We ran r2SCAN+rVV10 on a parallel-plate capacitor of wurtzite-type AlN(0001) with both W(110) plates grounded (8 cation planes thick, bcc W strained to fit the film, abrupt single-domain model, polarized from bottom to top, with one N vacancy in the layer of cation plane 5 from the bottom, one per 42 Å², neutral cell, planes counted from the interface that the polarization points away from) (remark: not checked against measurements) and found that its out-of-plane polar shift between the cation and anion sublattices at cation layer 8 is 0.69 angstrom.